{"compound": "a-InGaZnO4", "system": "O atom (bonded to 1 In, 1 Ga and 2 Zn; to 1 In, 2 Ga and 1 Zn without the defect; 2.34 Å from the defect) at an O vacancy holding one H (charge -1; as H on metal; the missing O was bonded to 1 In, 1 Ga and 2 Zn; nearest metals Zn at 1.9 Å, Zn at 2.1 Å, In at 2.7 Å, Ga at 2.7 Å and Zn at 3.1 Å)", "method": "r²SCAN", "remark": "such values missed their lab check; a learned potential made the glass; metals trap two of the electrons, and in HSE06 such forms are almost never as stable as charge +1", "¹⁷O quadrupolar coupling constant C_Q [MHz]": 3.44, "η (EFG)": 0.68}